Within r2SCAN+rVV10, layered hexagonal Al0.75Sc0.25N doped with 16.7 cat% La, held flat (epitaxially strained to the (0001) plane of the wurtzite phase at +2% biaxial strain, single Al28Sc12La8N48 SQS) is found to have an ECN(N) of 3.2 and an average bond distance of N to its bonded neighbors of 1.952 Å.
Within HSE06-D3(BJ)//r2SCAN+rVV10, the reaction [C4H7O2]* + MoCl5 → Cl* + [C4H7O2]MoCl4 at a full inhibitor layer of butanoic acid (bound by nPrCOOH + NH2* → C4H7O2* + NH3; 4.3 per nm²) on a-Si3N4 with 4.3 NH2/nm² and 4.3 NH/nm² (surface cell area 1.16 nm²) (remark: not checked against measurements; a structure isn't fully relaxed; from a constrained structure, not a true saddle; its edge-sharing tetrahedra may be unusually reactive; one patch of a glass that a learned potential made; other bonds change too; the slab has a lower form) is found to have an apparent barrier (transition state vs. separated reactants) of 3.70 eV.
Within HISS, an O vacancy near the interface between amorphous Al2O3 and bixbyite In2O3(001), Al2O3 on top (0.0 Å into the bixbyite In2O3 from interface 1, at a site bonded to 1 Al + 2 In) (remark: one site in one model; not converged with the cell's size; the same calculation in HSE06 missed its lab check) is found to have an effective correlation energy U for defect charge q = +1 of -0.75 eV.
Within HSE06 ΔSCF, an O atom (bonded to 4 Hf at 2.11 to 2.39 Å; 2.6 Å into the amorphous HfO2 from the interface) in a stack of amorphous HfO2 on an amorphous SiO2 substrate (structural model 2) (remark: atoms' shifts narrowly missed their lab check; one small model of the interface) is found to have a ΔEB(O 1s) referenced to the average line position inside the a-HfO2 layer of 0.09 eV.
the gas-phase reaction Ba(OMe)2 → BaH(OMe) + HCHO was studied in ωB97M-V//PBE0-D3(BJ) (remark: not checked against measurements), where its ΔrH(298 K) equals 248.9 kJ mol⁻¹, its Gibbs free energy of reaction at 298 K and 1 bar equals 209 kJ mol⁻¹, its Gibbs free energy of reaction at 500 K and 1 bar equals 180 kJ mol⁻¹ and its Gibbs free energy of reaction at 700 K and 1 bar equals 150 kJ mol⁻¹.
Within r2SCAN+rVV10, H adsorbed on clean Pd(111), coverage 11.4 nm⁻² (0.79 nm² supercell) (remark: from a provisional projection; r2SCAN+rVV10's magnetism here may be an artefact) is found to have a mean ICOHP of the intact Pd–Pd back bonds before modification, for surface Pd bonded to 2 H of the added atoms of -0.91 eV and an avg. ICOHP (Pd–Pd back bonds, intact), after modification, surface Pd bound to 2 added H of -0.77 eV.
Within r²SCAN, interstitial Ru in TiB2 (P6/mmm) is found to have a QTAIM atomic charge q(Ru) of -0.53 e, a μ(Ru) of 0.0 Bohr magnetons, a relaxation volume of 23.7 Å^3, a nearest Ru–Ti separation of 1.97 Å and a nearest Ru–B separation of 2.02 Å.
the product complex of the gas-phase silylation MoH2Cp2 + SiH4 → MoH2(SiH3)Cp + CpH (multiplicity: singlet) was studied in ωB97X-D3(BJ), where its Mo-C internuclear distance for the bond broken in going from reactants to products equals 2.21 Å, its Mayer bond order of the reaction's scissile Mo–C bond equals 2.57, its H-Si internuclear distance for the bond broken in going from reactants to products equals 3.04 Å, its Mayer bond order of the reaction's scissile H–Si bond equals 0.00, its Mo-Si internuclear distance for the bond formed in going from reactants to products equals 2.47 Å and its bond order (Mayer) of the Mo–Si bond formed on going from reactants to products equals 0.78.
Within r²SCAN, an In atom (bonded to 5 O at 2.08 to 2.28 Å) in amorphous In-Ga-Zn oxide (In:Ga:Zn = 2:2:1) (defect-free, quenched sample 1) (remark: such values missed their lab check, which had only other elements; a learned potential made the glass) is found to have a ¹¹⁵In nuclear quadrupole coupling constant (C_Q) of -249 MHz and a ηQ of 0.70.
Within HSE, missing O atom with 2 F atoms added, near the boundary of amorphous Al2O3 on amorphous SiO2 (0.6 Å from interface 1 on the amorphous Al2O3 side) (remark: one site in one model; not checked against measurements) is found to have an energy released on binding 2 free F atoms at constant charge 0 of 10.30 eV, an Eb relative to 2 free F atoms (positive if bound), EF at midgap of a-Al2O3 of 10.30 eV and an E_bind(2 F) referenced to free atoms, positive for binding, at EF = EC of a-Al2O3 of 10.30 eV.
Within PBE0-D3(BJ), the gas-phase reaction MoHF3 → MoF2 + HF is found to have a size of the imaginary frequency along the reaction coordinate at the transition state of 344 cm⁻¹, a r‡(Mo···H), breaking of 2.090 Å, a r‡(Mo···F), breaking of 2.211 Å and a length of the incipient F-H bond at the first-order saddle point of 0.998 Å.
Within ωB97M-V/SMD//B3LYP-D4, aqueous Ga-N scission with HCl as the etching species (Ga(OH)2(H2O)-NHGa(OH)2(H2O) cluster for GaN) (via initial addition of the incoming ligand to the metal, 1 M etchant as a preformed complex, 3 added explicit waters) (remark: this method missed its lab check; no saddle was found, so a constrained structure stands in for it; includes the metal's uptake of water; the metal may hold too few waters; forms with a further bridge, which can be much lower, were left out) is found to have a first transition-state free energy referenced to the reactants at infinite separation (gallium–chlorine bond formation, 25 °C) of -21.2 kJ mol⁻¹.